| Compound | System | Theory | Remark | Result |
|---|---|---|---|---|
| TiN(111), with a full layer of NH in the places of the next N | reaction MoF6 → MoF5* + F*, 0.93 nm² cell | r²SCAN+rVV10 | this method missed its lab check on barriers; a structure isn't fully relaxed | transition-state energy (relative to the separated reactants) -0.98 eV |
| amorphous Si3N4 with surface densities of 4.3 NH2 and 4.3 NH per nm² | reaction N-H* + HfCl4 → N-HfCl3* + HCl at a full inhibitor layer of octylphosphonic acid (bound by OctPO3H2 + NH2* → PC8H18O3* + NH3; 4.3 per nm²), less one molecule per cell,, simulation cell cross-section 1.16 nm² | HSE06-D3(BJ)//r²SCAN+rVV10 | not checked against measurements; its edge-sharing tetrahedra may be unusually reactive; one patch of a glass that a learned potential made; the reference layer relaxed to a lower form; the slab has a lower form | transition-state energy (relative to the separated reactants) 0.90 eV; activation barrier (from the adsorbed state) 1.32 eV; shift of the transition-state energy by the inhibitor (inhibited less uninhibited surface, each at its best site) 2.40 eV; reaction energy (from the separated reactants to the adsorbed products) 0.83 eV; reaction energy (from the separated reactants to the separated products) 0.72 eV |